{"formula": "aqueous-phase scission of the aluminum–oxygen bond in AlF2(H2O)-OAl(OH)2(H2O) (a molecular model for Al2O3) by H2O2 (whose oxygen–oxygen bond stays intact)", "case": "3 additional explicit water molecules, 1 M etchant, pathway in which the metal first binds the incoming group", "xc": "r2SCAN-D4/SMD//B3LYP-D4", "remark": "this method missed its lab check; the change with temperature is unreliable; the metal has fewer neighbors than in many solids, so may react far more easily than its film; the metal may hold too few waters; ωB97M-V's barriers on metals are below measured ones; forms with a further bridge, which can be much lower, were left out", "log10 of the Eyring rate constant per bond (s⁻¹) at 80 °C and 1 M etchant": 4.4}